- orthorhombic Ga₂GeNi₃Si₃ in Pmmn: r2SCAN average volume per atom 13.8 A^3/atom
- tetragonal KLiO₅Th₂ in I4/mcm: r2SCAN average volume per atom 14.6 A^3/atom
- Mg7RuMo16O56 in P1: HSE06 average volume per atom 16.2 A^3/atom
- KY2PTe2 in P-3m1: r2SCAN+rVV10 average volume per atom 30.1 A^3/atom
- orthorhombic Al₂₀Ga₃Nb₅Sc₂ in Amm2: r2SCAN average volume per atom 16.2 A^3/atom
- trigonal Al₂NiS₄ in P3̄m1: r2SCAN+rVV10 average volume per atom 19.3 A^3/atom
- rhombohedral As₂Ca₆Ga₂Se₅ in R3m: r2SCAN+rVV10 average volume per atom 24.8 A^3/atom
- tetragonal Ga₄Sb₂SnTe in I4̄2m: HSEsol average volume per atom 28.5 A^3/atom